Calculated properties

Within r2SCAN, CaPaF6 (Fm-3m) is found to have a magnetic moment per atom of 0.1 μB/atom.